Formula  Case  Functional  Remark  Thermochemical onset at 0 K [eV]
reaction TiOI2(g) + e⁻ → TiOI(g) + I⁻(g)  -  r2SCAN-D4//ωB97X-D3(BJ)  not checked against measurements  0.23
reaction MoO2Cl2(OH2)(g) + e⁻ → MoO2Cl(OH2)(g) + Cl⁻(g)  -  PBE0-D3(BJ)//ωB97X-D3(BJ)  not checked against measurements  0.01
gas-phase ion-pair formation e⁻ + ZrCpMe2 → ZrMe2⁺ + Cp⁻ + e⁻  -  PBE0-D3(BJ)//ωB97X-D3(BJ)  not checked against measurements  8.90
gas-phase dissociative attachment (e + FeI2(CO)2 → CO + FeI2(CO)⁻)  -  ωB97M-V//ωB97X-D3(BJ)  not checked against measurements; a ground state's spin is unsure  -2.20
ionizing electron–Ru(PF3)3 collision producing Ru(PF3)2 + PF3⁺ + 2e in the gas phase  -  r2SCAN-D4//ωB97X-D3(BJ)  not checked against measurements; a ground state's spin is unsure  12.83
the gas-phase dissociative electron attachment e⁻ + CoCp2 → CoCp⁻ + Cp  -  r2SCAN-D4//ωB97X-D3(BJ)  not checked against measurements; a ground state's spin is unsure; a structure keeps a stray imaginary mode  2.98
gas-phase dissociative electron attachment e⁻ + Zn(MeCp)2 → Zn(MeCp)⁻ (rearranged) + MeCp  -  ωB97M-V//ωB97X-D3(BJ)  not checked against measurements  0.70
the gas-phase dissociative electron attachment e⁻ + Ru(allyl)Br(CO) → Ru(allyl)Br⁻ + CO  -  PBE0-D3(BJ)//ωB97X-D3(BJ)  not checked against measurements  0.43
gas-phase Br⁺ formation via e⁻ + SiBr → Si + Br⁺ + 2e⁻  -  B2GP-PLYP-D3(BJ)//ωB97X-D3(BJ)  not checked against measurements  15.38
reaction Zn(GeH3)Cl(g) + e⁻ → Zn(GeH3)⁺(g) + Cl⁻(g) + e⁻  -  r2SCAN-D4//ωB97X-D3(BJ)  not checked against measurements  8.00
MgH⁻ + H dissociation channel of electron attachment to an isolated MgH2 molecule  -  PBE0-D3(BJ)//ωB97X-D3(BJ)  not checked against measurements  2.00
gas-phase dissociative electron attachment e⁻ + RhCp(C2Me2) → RhCp⁻ + MeC≡CMe  C2Me2: 2-butyne  B2GP-PLYP-D3(BJ)//ωB97X-D3(BJ)  not checked against measurements  2.35